- La3PdZn2 in P4/mmm: r²SCAN mean Bader charge on lanthanum atoms 1.22 e, mean Bader charge on palladium atoms -1.47 e, mean Bader charge on zinc atoms -1.10 e
- InPd in Cmcm: r²SCAN mean Bader charge on palladium atoms -0.61 e, mean Bader charge on indium atoms 0.61 e
- VRhO4 in Pnc2: r²SCAN mean Bader charge on rhodium atoms 1.54 e, mean Bader charge on vanadium atoms 2.30 e, mean Bader charge on oxygen atoms -0.96 e
- BaLaZnRuO6 in I-4: r²SCAN mean Bader charge on barium atoms 1.58 e, mean Bader charge on lanthanum atoms 2.18 e, mean Bader charge on zinc atoms 1.40 e, mean Bader charge on ruthenium atoms 2.06 e, mean Bader charge on oxygen atoms -1.20 e
- La2Au4Ge3Bi in P-4m2: r²SCAN mean Bader charge on lanthanum atoms 1.66 e, mean Bader charge on gold atoms -0.87 e, mean Bader charge on germanium atoms 0.00 e, mean Bader charge on bismuth atoms 0.17 e
- PdCa3 in Pnma: r²SCAN mean Bader charge on calcium atoms 1.04 e, mean Bader charge on palladium atoms -3.11 e
- InMnIBr2 in P21/m: r2SCAN+U+rVV10 mean Bader charge on manganese atoms 1.27 e, mean Bader charge on indium atoms 0.64 e, mean Bader charge on iodine atoms -0.57 e, mean Bader charge on bromine atoms -0.67 e
- CrTeSe in C2/m: r2SCAN+rVV10 mean Bader charge on chromium atoms 1.07 e, mean Bader charge on tellurium atoms -0.36 e, mean Bader charge on selenium atoms -0.71 e